First-principles data

[r2SCAN] non-crystalline In-Ga oxide of metal composition In:Ga = 1:2, In atom (neighbours O at 2.04, 2.10, 2.17, 2.26, 2.37 and 2.41 Å; nearest metal Ga at 2.96 Å; 5.94 Å from the defect) at an O vacancy holding one H (charge 0; as H on metal; the missing O was bonded to 2 In and 1 Ga; nearest metals Ga at 1.8 Å, In at 2.2 Å, In at 2.3 Å, Ga at 3.0 Å and Ga at 3.4 Å) (remark: a learned potential made the glass; this form is never the stable one in HSE06): s-orbital spin population in the atom's PAW sphere = 0.002 electrons, atomic p spin population (PAW sphere) = 0.001 electrons, local d spin magnetization in the PAW sphere = 0.000 electrons
[HSE06 (partly with r2SCAN force constants) + T-matrix and Boltzmann transport] diamond cubic Si [Fd-3m], N on Si's site, charge +1, no free-carrier scattering (remark: the same calculation in r2SCAN missed its lab check on dopants that give free carriers): defect concentration for a 10% reduction in lattice thermal conductivity at room temperature = 2.3e+19 per cm³, defect concentration for a 50% reduction in lattice thermal conductivity at room temperature = 5.8e+20 per cm³
[r2SCAN] phosphorus impurity at the Σ5 (310)[001] symmetric tilt boundary in fcc iridium, 1.07 solute atoms per nm² (remark: this method missed its lab check): lowest segregation energy E_seg,min with respect to the most stable solute site in bulk Ir (negative if bound) = -2.36 eV
[transition-state theory on r2SCAN+rVV10] methylated amorphous SiO2 (a model of SiOCH), with 2.8 Si-CH3 and 1.4 OH per nm², reaction [C4H10O3P]* + Ru(chd)(CO)3 → [C4H10O3P]Ru(chd)(CO)2* + CO (Ru(chd)(CO)3 = tricarbonyl(1,3-cyclohexadiene)ruthenium) at a full inhibitor layer of butylphosphonic acid (bound by BuPO3H2 + OH* → PC4H10O3* + H2O; 0.7 per nm²), 1.45 nm² cell, gas at 10 Pa (remark: not checked against measurements; an unconfirmed saddle; one patch of a glass that a learned potential made; the slab may have a lower form; with estimated vibrations): log10 of the net rate per site in s⁻¹ at 150 °C, ignoring competing reactions = -25.8, log10 of the net rate per site in s⁻¹ at 250 °C, ignoring competing reactions = -21.4, log10 of the net rate per site in s⁻¹ at 350 °C, ignoring competing reactions = -18.4
[vdW-DF2] trimethylaluminum (TMA) adsorbed on clean Co(0001), coverage 1.19 per nm², reacted: split into AlCH3 (on Co) and 2 × CH3 (on Co), 2 Al-C bonds opened (remark: the same calculation in r2SCAN+rVV10 missed its lab check; counts from the monomer, though the vapour can be largely dimers): reactive adsorption energy from the gas (negative if exothermic) = -0.43 eV
[PBEsol on r2SCAN geometries] tetragonal intermetallic CuAl2 [No. 140], Hf at the Cu position (remark: not checked against measurements): solution energy of Hf relative to bulk Hf and bulk Cu = 1.94 eV
[HSE06 on r2SCAN geometries] non-crystalline Ga-Zn oxide of metal composition Ga:Zn = 2:1, Ga atom (bonded to 4 O; 3.25 Å from the defect) at interstitial H (charge -1; as a hydroxyl; nearest metals Zn at 2.6 Å, Zn at 2.6 Å, Zn at 2.6 Å, Zn at 2.7 Å and Zn at 2.7 Å) (remark: such values missed their lab check; a learned potential made the glass; metals trap two of the electrons, and in HSE06 such forms are almost never as stable as charge +1; includes a lasting rearrangement of the glass): ⁷¹Ga C_Q = 16.3 MHz
[r2SCAN-D4//PBE0-D3(BJ)] gas-phase reaction Zn(CH2tBu)Cl → ZnCl + CH2tBu (remark: the same calculation in ωB97M-V missed its lab check): bond dissociation enthalpy, ΔH_298 = 282.0 kJ/mol
[LAK on r2SCAN geometries] amorphous In-Ga-Zn oxide (In:Ga:Zn = 3:2:1), In atom (neighbours O at 2.04, 2.06, 2.07 and 2.07 Å; nearest metal Ga at 3.27 Å; 5.02 Å from the defect) at an O vacancy (charge +1; the missing O was bonded to 1 In, 1 Ga and 1 Zn; nearest metals Ga at 1.9 Å, Zn at 2.5 Å, In at 2.6 Å, In at 3.1 Å and Ga at 3.4 Å) (remark: not checked against measurements; a learned potential made the glass; it may ionize in a larger cell; the isotropic part lacks core polarization; this form is never the stable one in HSE06): ¹¹⁵In isotropic hyperfine coupling constant = 155 MHz, smallest-magnitude eigenvalue of the In-115 hyperfine matrix = 151 MHz, intermediate-magnitude principal value of the ¹¹⁵In hyperfine tensor = 151 MHz, strongest principal hyperfine coupling to the indium-115 nucleus = 162 MHz
[r2SCAN+rVV10] Dy-doped tetragonal (P42/nmc) Hf0.5Zr0.5O2 with Dy on 6.25% of cation sites and compensating vacancies on 1.56% of O sites, stress-free, one quasi-random Hf15Zr15Dy2O63 cell: Dy effective coordination number = 7.7, mean bond distance of Dy to its bonded neighbours = 2.324 Å, Hf effective coordination number = 6.6, mean bond distance of Hf to its bonded neighbours = 2.137 Å, Zr effective coordination number = 6.9, mean bond distance of Zr to its bonded neighbours = 2.162 Å
[scalar-relativistic ωB97M-V] two-atom system of uncharged Cl and Ga in free space, lowest electronic state found, relative to the separate atoms (remark: not checked against measurements): potential energy of interaction with the atoms 1.1 Å apart = 50.59 eV, potential energy of interaction with the atoms 1.2 Å apart = 31.93 eV, potential energy of interaction with the atoms 1.3 Å apart = 19.17 eV, potential energy of interaction with the atoms 1.4 Å apart = 10.53 eV, potential energy of interaction with the atoms 1.5 Å apart = 4.759 eV, potential energy of interaction with the atoms 1.6 Å apart = 0.965 eV
[r2SCAN] non-crystalline In-Ga oxide of metal composition In:Ga = 1:1, O atom (bonded to 2 In and 2 Ga; 3.25 Å from the defect) at an O vacancy holding two H (charge +2; as one H on metal and a hydroxyl; the missing O was bonded to 1 In and 2 Ga; nearest metals In at 2.0 Å, Ga at 2.2 Å, Ga at 2.2 Å, Ga at 3.2 Å and In at 3.3 Å) (remark: such values missed their lab check; a learned potential made the glass; the structure isn't a minimum in HSE06): C_Q(¹⁷O) = -1.84 MHz, electric-field-gradient (EFG) asymmetry η = 0.79
[PBEsol] orthorhombic RuB2, r2SCAN structure, axes a < c < b: product of bulk resistivity and electron mean free path for current along a, with constant mean free path = 24.6 ×10⁻¹⁶ Ω m², product of bulk resistivity and electron mean free path for current along b, with constant mean free path = 13.7 ×10⁻¹⁶ Ω m², ρλ along the c axis at constant λ = 23.0 ×10⁻¹⁶ Ω m², ρλ (constant λ, from direction-averaged σ) = 19.1 ×10⁻¹⁶ Ω m²
[ωB97X-D3(BJ)] gaseous Ni(EtCp)H⁻, doublet, anion of: (ethylcyclopentadienyl)hydridonickel: zero point energy (ZPE) = 3.907 eV
[ωB97M-V//ωB97X-D3(BJ)] gas-phase dissociation AlMe2Cl⁻ → AlMeCl + CH3⁻ (remark: not checked against measurements): 0 K dissociation energy = 3.78 eV
[scalar-relativistic PBE0] two-atom system of uncharged Ti and Mn in free space, lowest electronic state found, relative to the separate atoms (remark: not checked against measurements): potential energy of interaction with the atoms 1.8 Å apart = -0.218 eV
[LAK on r2SCAN geometries] amorphous oxide with a metal composition of In:Ga:Zn = 3:1:1, O atom (bonded to 2 In, 1 Ga and 1 Zn; 3.99 Å from the defect) at an O vacancy holding one H (charge +1; as H on metal; the missing O was bonded to 1 In and 3 Zn; nearest metals Zn at 2.0 Å, Zn at 2.1 Å, Zn at 2.4 Å, In at 2.5 Å and In at 3.0 Å) (remark: such values missed their lab check; a learned potential made the glass): C_Q(¹⁷O) = 2.09 MHz
[optB88-vdW//rev-vdW-DF2] Cl-transfer step from adsorbed MoCl5 to the Mo(321) surface, MoCl5* → MoCl4* + Cl* (remark: the same calculation in rev-vdW-DF2 missed its lab check; the saddle has no imaginary mode on a rigid slab; it probably has a faster way to split; the saddle is mainly another motion than the bond's breaking; further bonds break past the saddle): barrier height from the adsorbed reactant to the transition state = 0.00 eV, transition-state energy referenced to the vapor-phase reactant = -6.90 eV
[r2SCAN with spin–orbit coupling] orthorhombic lanthanum rhodium germanide LaRhGe2 [No. 63], r2SCAN structure, axes c < a < b: G/A (ballistic) across (001) = 0.633 ×10¹⁵ S/m², G/A (ballistic) across (100) = 0.557 ×10¹⁵ S/m², G/A (ballistic) across (010) = 0.252 ×10¹⁵ S/m², G/A (ballistic) across (110) = 0.545 ×10¹⁵ S/m², G/A (ballistic) across (101) = 0.590 ×10¹⁵ S/m², G/A (ballistic) across (011) = 0.619 ×10¹⁵ S/m²
[r2SCAN] amorphous InGaZnO4, O atom (bonded to 2 In, 1 Ga and 1 Zn; 3.53 Å from the defect) at an O vacancy (charge 0; the missing O was bonded to 1 In and 3 Ga; nearest metals Ga at 1.8 Å, Ga at 2.3 Å, Ga at 2.3 Å, In at 2.4 Å and Ga at 3.6 Å) (remark: not checked against measurements; a learned potential made the glass; it may ionize in a larger cell; with the core hole its sign may differ): O 1s binding energy shift in the initial-state approximation, relative to the O mean in the pristine film = -0.30 eV, initial-state chemical shift of the O 1s XPS binding energy from the same atom's defect-free value = 0.03 eV
[HSE06] hexagonal La2O3 [P-3m1], C on O's site, in its lowest form at each charge (remark: the supercell may bias an open shell's anisotropy; not checked against measurements): lowest diagonal component of the elastic dipole tensor in its principal axes, for charge state -1 and a Fermi level at the valence band edge (positive if it swells the crystal) = 6.4 eV, middle principal elastic dipole moment at charge -1, Fermi level at VBM (sign convention: positive expands the crystal) = 6.6 eV, largest elastic dipole eigenvalue at charge -1, Fermi energy at the valence-band maximum (positive if the lattice expands) = 6.6 eV
[PBEsol] Bi_3 cluster on Ru(0001) with a 1/4 ML (2×2) O overlayer in hcp hollow sites, unreacted with the surface (remark: the same calculation in r2SCAN+rVV10 missed its lab check): energy of the heaped or upright form less the flat-lying form = 2.70 eV
[HSE06 on r2SCAN geometries] amorphous oxide with a metal composition of In:Ga:Zn = 1:2:1, Ga atom (bonded to 4 O; 3.41 Å from the defect) at an O vacancy holding one H (charge +1; as H on metal; the missing O was bonded to 1 In and 2 Ga; nearest metals Ga at 1.8 Å, In at 1.9 Å, Ga at 2.2 Å, Ga at 3.6 Å and Ga at 3.7 Å) (remark: such values missed their lab check; a learned potential made the glass; includes a lasting rearrangement of the glass): ⁷¹Ga C_Q = 17.5 MHz
[LDA] GdAlO3 in its perovskite form, stress-free, space group Pnma, pseudocubic axes a ≤ b ≤ c, single domain at 0 K and fixed strain: static relative permittivity εr (lowest principal value) = 16.0, middle eigenvalue of the static dielectric tensor = 16.7, largest principal static dielectric constant = 17.3
[PBE0-D3(BJ)] gas-phase reaction Hf(OMe)4 + H2O → Hf(OH)(OMe)3 + MeOH (remark: not checked against measurements; the saddle lies below the separated products; the reactants first form a complex; the barrier from the reactants' complex may be much higher): enthalpy of activation at 298 K (one step, relative to separated reactants) = -11.1 kJ/mol, ΔS_act at 298 K, 1 bar (one step, reactants at infinite separation) = -140 J/(mol K)
[PBEsol + Boltzmann transport] tetragonal yttrium copper silicide YCu2Si2 [No. 139] (remark: the same calculation in r2SCAN missed its lab check): a-axis electron mean free path at 295 K, ρλ/ρph = 17.7 nm, λc at 295 K, electron mean free path from (ρλ)_c/ρph,c = 15.4 nm, λe along a (current-weighted, T = 295 K) = 18.7 nm, current-weighted electron mean free path along the c axis at 295 K = 16.4 nm
[PBEsol] cubic intermetallic Al3Sc [No. 221], Ru at the Sc position (remark: not checked against measurements): formation energy relative to the most stable Ru site in the extreme Al-rich limit, where a native defect has zero formation energy = 0.00 eV, formation energy relative to the most stable Ru site in the extreme Sc-rich limit, where a native defect has zero formation energy = 2.82 eV, ΔEf relative to the most stable Ru site (midpoint chemical potentials) = 1.13 eV
[a mean-field microkinetic model on RPBE//rev-vdW-DF2 (worse than guessing on published processes)] thermal ALD of PtSi on Si-terminated PtSi(011) (b < a < c setting) using PtCl2(CO)2 followed by SiH3Cl, doses: 10 Pa for 2 s then 100 Pa for 10 s, with 5 s purges (remark: this model missed its lab check; growth from the precursor alone may be false; the model has no sink for the precursor's carbon, so any that stays limits growth; some by-products' volatility is assumed; saturation is unsure, as dense layers rebuild the surface; no growth of PtSi, with solid C favoured; that may be false, as this functional puts deposition too far uphill): net areal density of Pt atoms added per cycle at 200 °C = 0.00 atoms/nm², net areal density of Si atoms added per cycle at 200 °C = 0.00 atoms/nm²
[optB88-vdW//PBE0-D3(BJ)] gas-phase reaction Ta(N(CH3)2)5 → Ta(N(CH3)2)4 + N(CH3)2 (remark: not checked against measurements): ΔrH(298 K) = 291.3 kJ/mol
[r2SCAN+rVV10] S vacancy in the interfacial region of the h-BN/ML-MoS2 stack, 1.5 Å into the monolayer MoS2 from interface 2, at a site bonded to 3 Mo, Fermi level at the VBM of monolayer MoS2, against orthorhombic S8 (remark: one site in one model; includes a wider rearrangement of the stack; not converged with the cell's size; not checked against measurements): ΔEf, charge state 0 = 3.06 eV
[a mean-field microkinetic model on RPBE//rev-vdW-DF2 (worse than guessing on published processes)] thermal ALD of Rh on Rh(211) from [RhCl(CO)2]2, then O3, doses: 10 Pa for 2 s then 100 Pa for 10 s, with 5 s purges (remark: this model missed its lab check; every site acts as a step edge in the model; the model has no sink for the precursor's carbon, so any that stays limits growth; saturation is unsure, as dense layers rebuild the surface; no growth of Rh, with solid RhO2 favoured; that may be false, as this functional puts deposition too far uphill; not yet steady): net areal density of Rh atoms added per cycle at 100 °C = 0.011 atoms/nm²
[r2SCAN+rVV10] perovskite BaSnO3, (001) film at -1% biaxial strain, space group P4/mmm (remark: not checked against measurements; functionals give different space groups): O contribution to the valence band maximum = 0.99, fractional contribution of tin to the conduction band edge = 0.70, fractional contribution of oxygen to the conduction band edge = 0.29